Q: What does DFT-r2SCAN give for an O atom (bonded to 1 In and 2 Ga; 3.02 Å from the defect) (the lower in coupling of 2 such) at interstitial H (charge +1; as a hydroxyl; nearest metals Ga at 2.5 Å, Ga at 2.6 Å, In at 2.6 Å, Ga at 2.9 Å and Zn at 3.1 Å) in a-InGaZnO4 (remark: such values missed their lab check; a learned potential made the glass; the sign means little, as η is near 1)?
A: The ¹⁷O quadrupolar coupling constant C_Q is -4.43 MHz and the η (EFG) is 0.97.

Q: What does ωB97M-V//r2SCAN+rVV10 give for the reaction O-[C6H15Si]* + HfCp(NMe2)3 → O-Hf(C5H5)(NMe2)2* + [C6H15Si]NMe2 (HfCp(NMe2)3 = (cyclopentadienyl)tris(dimethylamido)hafnium) at a full inhibitor layer of butyl(dimethylamino)dimethylsilane (bound by SiMe2(nBu)(NMe2) + H* → SiC6H15* + C2H7N; 2.1 per nm²) on OH-terminated amorphous SiO2 (4.1 OH nm⁻²) (A = 1.45 nm² per cell) (remark: not checked against measurements; a spectator ligand has slipped on or left its metal; one patch of a glass that a learned potential made; the slab has a lower form)?
A: The E(adsorbed products) − E(separated reactants) is 1.30 eV.